Simulation summary

We ran r²SCAN on Th2Al in I4/mcm and found that its electronic density of states near the Fermi level (within about 0.2 eV) is 0.926 states/eV per atom. We ran PBEsol+D3(BJ) on a sheet of Zn2Sn2Se3Te3 in Cm (2 layers) and found that its electronic density of states near the Fermi level (within about 0.2 eV) is 0.348 states/eV per atom. When the (100) surface of ε-Ag3Sn in Pmmn, No. 59 (7.3 Å film) is calculated with PBE+D3, the electronic density of states near the Fermi level (within about 0.2 eV) is 0.319 states/eV per atom. When the (010) surface of ordered Ge0.5Si0.5P in Cm, No. 8 (5.2 Å film) is calculated with BLYP, the electronic density of states near the Fermi level (within about 0.2 eV) is 0.498 states/eV per atom. We ran PW91 on the (001) surface of RhGe in Pnma (9.7 Å film) and found that its electronic density of states near the Fermi level (within about 0.2 eV) is 0.560 states/eV per atom. We ran WC on the (0001) surface of hcp Zn in P63/mmc (9.8 Å film) and found that its electronic density of states near the Fermi level (within about 0.2 eV) is 0.211 states/eV per atom. We ran PBE on the (111) surface of L12 Fe3Ga in Pm-3m, No. 221 (8.3 Å film) and found that its electronic density of states near the Fermi level (within about 0.2 eV) is 0.953 states/eV per atom, its spin polarization around the Fermi energy is -30.88 % and its maximum site-projected spin moment is 2.409 Bohr magnetons. When TaSnS3Se in Pm, No. 6 is calculated with optB88-vdW, the electronic density of states near the Fermi level (within about 0.2 eV) is 0.346 states/eV per atom. When a two-dimensional crystal of O1-cobalt dioxide (1 layer) is calculated with r2SCAN+D3(BJ), the electronic density of states near the Fermi level (within about 0.2 eV) is 0.657 states/eV per atom, the spin polarization around the Fermi energy is -99.97 % and the maximum site-projected spin moment is 0.733 Bohr magnetons. When Pt2CuAl6 in P-3m1, No. 164 is calculated with PBE, the electronic density of states near the Fermi level (within about 0.2 eV) is 0.344 states/eV per atom. When the (100) surface of Co3Al8 in C2/m (12.1 Å film) is calculated with r²SCAN, the electronic density of states near the Fermi level (within about 0.2 eV) is 0.340 states/eV per atom. We ran LDA on the (10-10) surface of MgYGa in P-62m, No. 189 (6.2 Å film) and found that its electronic density of states near the Fermi level (within about 0.2 eV) is 1.049 states/eV per atom. We ran r²SCAN on the (110) surface of L10 AuCu in P4/mmm (8.0 Å film) and found that its electronic density of states near the Fermi level (within about 0.2 eV) is 0.271 states/eV per atom. We ran PW91 on the (100) surface of AgCuAu2Sn2 in Immm, No. 71 (6.1 Å film) and found that its electronic density of states near the Fermi level (within about 0.2 eV) is 0.313 states/eV per atom. We ran WC on the (0001) surface of Fe3Sn in P63/mmc (6.4 Å film) (remark: doubtful) and found that its electronic density of states near the Fermi level (within about 0.2 eV) is 0.707 states/eV per atom and its spin polarization around the Fermi energy is -26.53 %. We ran LDA on 2H-tantalum disulfide in P63/mmc, No. 194 and found that its electronic density of states near the Fermi level (within about 0.2 eV) is 0.762 states/eV per atom. We ran LDA on the (110) surface of PtCoGeSi in P4mm, No. 99 (9.3 Å film) and found that its electronic density of states near the Fermi level (within about 0.2 eV) is 0.674 states/eV per atom. When the (11-20) surface of NbCrAlC in P-6m2, No. 187 (6.0 Å film) is calculated with r²SCAN, the electronic density of states near the Fermi level (within about 0.2 eV) is 0.537 states/eV per atom, the spin polarization around the Fermi energy is 19.27 % and the maximum site-projected spin moment is 2.770 Bohr magnetons. When the (010) surface of titanium monosilicide (TiSi) in Cmmm, No. 65 (8.2 Å film) is calculated with r²SCAN, the electronic density of states near the Fermi level (within about 0.2 eV) is 0.749 states/eV per atom. We ran PBEsol on the (10-10) surface of hexagonal rhenium diboride in P63/mmc, No. 194 (10.0 Å film) and found that its electronic density of states near the Fermi level (within about 0.2 eV) is 0.283 states/eV per atom. When the (100) surface of CsCuCl2Br in Cmcm, No. 63 (7.2 Å film) is calculated with PBE, the electronic density of states near the Fermi level (within about 0.2 eV) is 0.620 states/eV per atom, the spin polarization around the Fermi energy is -82.47 % and the maximum site-projected spin moment is 0.456 Bohr magnetons. When the (110) surface of Nb2RhGa in Pmmm, No. 47 (9.3 Å film) is calculated with PW91, the electronic density of states near the Fermi level (within about 0.2 eV) is 0.703 states/eV per atom. We ran revPBE+D3(BJ) on the (110) surface of LiAg2Cd in Fm-3m, No. 225 (7.0 Å film) (remark: doubtful) and found that its electronic density of states near the Fermi level (within about 0.2 eV) is 0.382 states/eV per atom. We ran r²SCAN on TaSi2 in I4/mmm and found that its electronic density of states near the Fermi level (within about 0.2 eV) is 0.265 states/eV per atom. When the (11-20) surface of ZrNbCN in P3m1 (9.4 Å film) is calculated with PBE, the electronic density of states near the Fermi level (within about 0.2 eV) is 0.489 states/eV per atom. We ran r²SCAN on the (001) surface of Pd4Se in P-421c, No. 114 (8.5 Å film) and found that its electronic density of states near the Fermi level (within about 0.2 eV) is 0.694 states/eV per atom. We ran rev-vdW-DF2 on the (001) surface of CoNi in Fd-3m, No. 227 (5.2 Å film) and found that its electronic density of states near the Fermi level (within about 0.2 eV) is 1.496 states/eV per atom, its spin polarization around the Fermi energy is -69.45 % and its maximum site-projected spin moment is 1.832 Bohr magnetons. We ran r²SCAN on the (010) surface of ordered ZrSi0.5Ge0.5 in P21/m, No. 11 (7.7 Å film) and found that its electronic density of states near the Fermi level (within about 0.2 eV) is 0.453 states/eV per atom. When Fe0.5Ni0.5 (alloy, Fm-3m) is measured, the ordered moment is 2.6 μB (for Fe, neutron diffraction and magnetometry). We ran PBEsol on L10 NiFe in P4/mmm, No. 123 and found that its electronic density of states near the Fermi level (within about 0.2 eV) is 0.626 states/eV per atom, its mean Fermi speed is 4.536 10⁵ m/s, its spin polarization around the Fermi energy is -27.62 % and its maximum site-projected spin moment is 2.530 Bohr magnetons. We ran LDA (VWN) on TaMoSe4 in Cm, No. 8 and found that its electronic density of states near the Fermi level (within about 0.2 eV) is 0.537 states/eV per atom. When the (010) surface of SrCaNi4As4 in C2/m (6.1 Å film) is calculated with WC, the electronic density of states near the Fermi level (within about 0.2 eV) is 0.610 states/eV per atom. When PtTe in P63/mmc, No. 194 is calculated with PBE, the electronic density of states near the Fermi level (within about 0.2 eV) is 0.563 states/eV per atom.